Calculated properties

crystal & case & theory & remark & isotropic ¹⁷O hyperfine coupling [MHz] & principal ¹⁷O hyperfine value (smallest in size) [MHz] & principal ¹⁷O hyperfine value (middle in size) [MHz] & principal ¹⁷O hyperfine value (largest in size) [MHz] \\
\hline
low-density non-crystalline InGaZnO$_{4}$ (mass density 5.24 g/cm³) & O atom (neighbours Zn at 1.93 Å (which has 4 O), Zn at 2.09 Å (4 O), In at 2.14 Å (5 O), In at 2.17 Å (5 O); 2.39 Å from the defect) at interstitial H (charge 0; as H on metal; nearest metals Zn at 1.7 Å, Zn at 2.3 Å, Zn at 2.9 Å, Ga at 3.1 Å and In at 3.4 Å) & LAK on r2SCAN geometries & a learned potential made the glass; this form is never the stable one in HSE06 & -45.8 & -28.9 & -29.4 & -79.3 \\
amorphous Ga2O3 & O atom (neighbours Ga at 1.88 Å (which has 3 O), Ga at 1.97 Å (5 O), Ga at 2.03 Å (4 O); 2.02 Å from the defect) at an O vacancy holding one H (charge 0; as H on metal; the missing O was bonded to 3 Ga; nearest metals Ga at 1.8 Å, Ga at 1.8 Å, Ga at 1.9 Å, Ga at 3.1 Å and Ga at 3.7 Å) & r2SCAN meta-GGA & not checked against measurements; a learned potential made the glass; this form is never the stable one in HSE06 & -49.2 & -40.6 & -41.0 & -65.9 \\